| compound | case | functional | remark | surface stress along the cell's 10.26 Å edge (positive if tensile) [N/m] | surface stress perpendicular to the cell's 10.26 Å edge (positive if tensile) [N/m] | magnitude of the shear surface stress along the cell's 10.26 Å edge [N/m] |
|---|---|---|---|---|---|---|
| a free-standing (001) film of 6 cation layers cut from monoclinic (P21/c) ZrO2 | 2×1 cell, bare | r2SCAN+rVV10 | not checked against measurements | 0.05 | 3.32 | 0.16 |